HSE06 hybrid DFT run on Zn replacing Si near the interface of an amorphous SiO2 layer on amorphous InGaZnO4, distance to interface 1 = 5.3 Å, in a-SiO2, O coordination number 4 (remark: one site in one model; shallow levels aren't counted) finished: preferred charge state for a Fermi level at the valence band top of amorphous InGaZnO4 = 0.00 e, stable charge q with the Fermi energy at the amorphous InGaZnO4 conduction-band edge = -2 e